{"compound": "zinc-blende ZnS(110), one H₂S per outermost Zn, one in three present as SH + H", "system": "etch step *Zn + *SH + HF(g) + H2O(g) → *Zn-F + H2O(g) + H2S(g) (HF turning SH into H2S, with H2O as the proton's relay), cell area 1.22 nm²", "method": "r²SCAN+rVV10", "remark": "the reference surface relaxed to a lower form", "atomic charge of the reacting S atom at the transition state from Bader analysis [e]": -0.34, "atomic charge of the reacting F atom at the transition state from Bader analysis [e]": -0.80, "atomic charge of the reacting O atom at the transition state from Bader analysis [e]": -1.21}